According to DFT-HSE06, TiHf2NbC4 in R3m has a computed bandgap of 0.00 eV.
According to DFT-HSE06, a (001) film of Ni4Au2Si7 (about 8 Å thick, with Pt for the outermost Ni) has a computed bandgap of 0.00 eV.
At the DD-RSH-CAM+SOC level, CsBrF in I4/mmm shows a computed bandgap of 6.03 eV.
At the HISS level, Sr5CaZn6 in Cmmm shows a computed bandgap of 0.00 eV.